| Compound | Symmetry | Case | Theory | Remark | Result |
|---|---|---|---|---|---|
| Pb2HgSeTe2 | I4/mmm | - | HSE06 | - | atomic volume 32 Å³/atom |
| Nb11W | Cmmm, orthorhombic | - | HSE06 | - | atomic volume 18 Å³/atom |
| Sn2SeTe | - | sheet, +1.2% biaxial strain in its plane | r2SCAN-L | - | strain energy Es 2.048 meV/atom; average in-plane stress (tensile positive) 1.001 N/m |
| Ag2Ta2Se5S | Cm, monoclinic | -1% uniaxial strain along [010] | r2SCAN | - | electronic DOS in a window of about ±0.2 eV centered on the Fermi energy 0.036 states/eV per atom; strain energy Es 0.968 meV/atom; uniaxial tensile stress (negative in compression) -1.409 GPa |
| MoSiGe | P3_212, trigonal | -0.75% biaxial strain in the (11-20) plane | r2SCAN | - | out-of-plane strain normal to (11-20) 0.395 % |
| Fe3Ni5 | R-3m, rhombohedral | -0.8% biaxial strain in the (0001) plane | r2SCAN | - | atomic volume 11 Å³/atom |
| C6H4INO | P2_1, monoclinic | - | rVV10 | doubtful | electron effective mass 2.38 m0 |
| FeAuBi4 | P2/m, monoclinic | - | SevenNet-l3i5 (machine-learned potential) | without LO-TO splitting | highest phonon wavenumber at q = 0 (without LO–TO splitting) 199 1/cm |
| Ba2FeO5 | I4mm, tetragonal | spins up-up-down | LDA | - | spin polarisation near the Fermi level 20.38 %; largest local magnetic moment (spin contribution) 1.433 μ_B; total energy with respect to the ferromagnetically initialised state -7.143 meV per Fe atom |
| Ta5Pb2C3 | R-3m, rhombohedral | - | PET-OMAD-S (machine-learned potential) | - | lowest zone-center optical phonon frequency (negative if imaginary) 31.08 1/cm |
| C4Cl3CoO4Pb | R3 | - | PET-OMAD-S+D3(BJ) (machine-learned potential) | - | Hill shear modulus 3.34 GPa; Young's modulus (Voigt–Reuss–Hill average) 8.73 GPa; C11 13.97 GPa; C12 6.87 GPa; C13 2.67 GPa; C33 15.42 GPa |
| Ti6CrSb2 | Amm2 | +2% uniaxial strain along [001], other dimensions held | PBEsol | - | calculated bandgap energy 0.0 eV |
| Y4PSb3 | Cmmm, orthorhombic | - | MACE-MPA-0 (machine-learned potential) | - | atomic volume 28 Å³/atom |
| C12H16CdN2O8 | C2/m, monoclinic | - | r2SCAN+D3(BJ)-ATM | doubtful | direction-averaged hole mass mh (harmonic mean) 4.332 m0 |
| Mn2CoCd | F-43m | - | HSE06 | not the ground state | largest local magnetic moment (spin contribution) 4.170 μ_B |
| In3PBi2 | P4/mmm, tetragonal | - | PBEsol | - | atomic volume 25 Å³/atom |